formula	space group	system	method	remark	result
Ti3Cu4Ge2	P-62m, No. 189	(10-10) slab, 10.6 Å thick	DFT-PBEsol	-	density of states within about 0.2 eV of the Fermi energy 0.700 states/eV per atom
Y3Rh2In	P4/mmm, No. 123	(110) slab, 7.2 Å thick	DFT-PBEsol	doubtful	density of states within about 0.2 eV of the Fermi energy 0.874 states/eV per atom
RuNi2Cu	R3m	(11-20) surface, 3.8 Å film	DFT-r2SCAN	doubtful	density of states within about 0.2 eV of the Fermi energy 0.854 states/eV per atom
Nb3IrPt2	P4/mmm, No. 123	(110) slab, 7.9 Å thick	vdW-DF-C09	-	density of states within about 0.2 eV of the Fermi energy 1.065 states/eV per atom
V7Co6	R-3m, No. 166	(10-11) slab, 4.0 Å thick	r²SCAN+rVV10	-	density of states within about 0.2 eV of the Fermi energy 1.587 states/eV per atom
Fe3AlGe	-	(10-11) film, about 8 Å thick (on the ordered crystal's own axes), with In for the outermost Al	DFT-HSE06	-	density of states within about 0.2 eV of the Fermi energy 0.434 states/eV per atom; spin polarisation near the Fermi level -8.13 %; largest local magnetic moment (spin contribution) 2.886 μ_B
NbMo2	P-3m1	-	mBEEF	-	density of states within about 0.2 eV of the Fermi energy 0.580 states/eV per atom
Ta2PtPd4	C2/m, No. 12	-	HSEsol+SOC	-	density of states within about 0.2 eV of the Fermi energy 0.347 states/eV per atom
MnCoPt2Ni2	P2/m, No. 10	(001) slab, 6.3 Å thick	DFT-HSE06	-	density of states within about 0.2 eV of the Fermi energy 0.263 states/eV per atom; spin polarisation near the Fermi level -14.06 %; largest local magnetic moment (spin contribution) 3.999 μ_B
FeIrPt6	I4/mmm, No. 139	(100) slab, 7.7 Å thick	DFT-r2SCAN	-	density of states within about 0.2 eV of the Fermi energy 0.988 states/eV per atom; spin polarisation near the Fermi level 1.33 %; largest local magnetic moment (spin contribution) 3.587 μ_B
LaCu2P2	I4/mmm, No. 139	-	EV93	-	density of states within about 0.2 eV of the Fermi energy 0.336 states/eV per atom
Ca5Pd4Au	P4/mmm, No. 123	(110) slab, 9.9 Å thick	DFT-HSE06	-	density of states within about 0.2 eV of the Fermi energy 0.312 states/eV per atom
ZrNb3C3	R3m, No. 160	(11-20) slab, 7.9 Å thick	HISS	-	density of states within about 0.2 eV of the Fermi energy 0.458 states/eV per atom
Ir2PtGe4	C2/m, No. 12	-	DFT-r2SCAN	-	density of states within about 0.2 eV of the Fermi energy 0.257 states/eV per atom
BaSnCuSe3	P2_1/m, No. 11	(001) slab, 8.6 Å thick	v2-sregTM	-	density of states within about 0.2 eV of the Fermi energy 0.601 states/eV per atom
Ta3Ag2	-	(110) film, about 7 Å thick, with Au for the outermost Ag	DFT-PBEsol	doubtful	density of states within about 0.2 eV of the Fermi energy 0.762 states/eV per atom
TiIrZn2	P2_1/m, No. 11	-	DFT-r2SCAN	-	density of states within about 0.2 eV of the Fermi energy 0.367 states/eV per atom
ScPdAu4	C2/m	-	DFT-HSE06	-	density of states within about 0.2 eV of the Fermi energy 0.344 states/eV per atom
TiNbMo5	Fmm2, No. 42	(010) slab, 11.2 Å thick	DFT-r2SCAN	-	density of states within about 0.2 eV of the Fermi energy 0.896 states/eV per atom
MnFeNiGa	F-43m, No. 216	(110) slab, 8.0 Å thick	TM	-	density of states within about 0.2 eV of the Fermi energy 0.798 states/eV per atom; spin polarisation near the Fermi level 10.69 %; largest local magnetic moment (spin contribution) 3.325 μ_B
Cd4SSe3	C2/m, No. 12	(010) slab, 9.8 Å thick	DFT-PBEsol	-	density of states within about 0.2 eV of the Fermi energy 0.256 states/eV per atom
IrPdSi2	P21/m	(110) surface, 8.8 Å film	optB88-vdW	-	density of states within about 0.2 eV of the Fermi energy 0.436 states/eV per atom
Ir3Pt	P4/mmm, No. 123	(110) slab, 7.7 Å thick	DFT-PBEsol	-	density of states within about 0.2 eV of the Fermi energy 1.281 states/eV per atom
Ni7GaAs2	I4/mmm, No. 139	(100) slab, 5.4 Å thick	DFT-r2SCAN	doubtful: the cells may differ in a second way, such as a distortion that only some of them made, so their differences needn't come from the stated change	density of states within about 0.2 eV of the Fermi energy 0.715 states/eV per atom
Pb2TaRuO6	R-3	(11-20) surface, 8.5 Å film	DFT-PBEsol	-	density of states within about 0.2 eV of the Fermi energy 0.220 states/eV per atom; spin polarisation near the Fermi level -45.36 %; largest local magnetic moment (spin contribution) 0.606 μ_B
AuSn5Sb4	I4/mmm, No. 139	(100) slab, 4.2 Å thick	SG4	doubtful	density of states within about 0.2 eV of the Fermi energy 0.506 states/eV per atom
TiMn2Ga5	I4/mmm, No. 139	(100) slab, 3.8 Å thick	DFT-PBEsol	-	density of states within about 0.2 eV of the Fermi energy 1.113 states/eV per atom; spin polarisation near the Fermi level -30.44 %; largest local magnetic moment (spin contribution) 3.279 μ_B
Hf3Ti2In	Cmmm, No. 65	(010) slab, 13.2 Å thick	DFT (LDA)	-	density of states within about 0.2 eV of the Fermi energy 1.595 states/eV per atom
Fe2Co3Ni2	-	(100)-oriented slab, ≈8-Å-thick layer, indices in the ordered crystal's lattice basis	N12	-	density of states within about 0.2 eV of the Fermi energy 1.057 states/eV per atom; spin polarisation near the Fermi level -66.67 %; largest local magnetic moment (spin contribution) 2.821 μ_B
LiCaCoH6	-	(110)-oriented slab, thickness ~9 Å, Br replacing the outermost H atoms	DFT-r2SCAN	-	density of states within about 0.2 eV of the Fermi energy 0.101 states/eV per atom
FePt2Ni6	C2/m, No. 12	-	DFT-HSE06	doubtful: the cells may be in different spin or electronic states, so their differences needn't come from the stated change	density of states within about 0.2 eV of the Fermi energy 0.375 states/eV per atom; spin polarisation near the Fermi level -32.60 %; largest local magnetic moment (spin contribution) 3.468 μ_B
Ba5Sr4	I4/mmm, No. 139	(100) slab, 21.5 Å thick	GAM	-	density of states within about 0.2 eV of the Fermi energy 1.500 states/eV per atom